Formula & Symmetry & System & Functional & Result \\
\hline
Ca$_3$PbTe$_4$ & Pmmm, orthorhombic & - & Boltzmann transport at a constant relaxation time (r²SCAN's bands fitted to HSE06's, with spin-orbit coupling) & peak power factor with electrons at 600 K for 10 fs 62.3 μW/(cm K²); peak power factor with electrons at 600 K for 10 fs along the best axis 184.1 μW/(cm K²); peak power factor with holes at 600 K for 10 fs 55.3 μW/(cm K²); peak power factor with holes at 600 K for 10 fs along the best axis 142.7 μW/(cm K²); conductivity mass with 10²¹ electrons per cm³ at 600 K 0.31 mₑ; Seebeck coefficient with 10²¹ electrons per cm³ at 600 K from the bands alone -32 μV/K \\
CsCdIBr$_2$ & P4/mmm, tetragonal & temperature: 600, bands: hse06, doping: 21 & Boltzmann transport at a constant relaxation time (r²SCAN's bands fitted to HSE06's, with spin-orbit coupling) & peak power factor with electrons at 600 K for 10 fs 4.6 μW/(cm K²); peak power factor with electrons at 600 K for 10 fs along the best axis 5.4 μW/(cm K²); ratio of the best axis's peak power factor with electrons at 600 K to the worst axis's at that doping 1.3; Seebeck coefficient with 10²¹ holes per cm³ at 600 K from the bands alone 129 μV/K; conductivity mass with 10²¹ holes per cm³ at 600 K 1.50 mₑ; complexity factor with 10²¹ holes per cm³ at 600 K 2.1 \\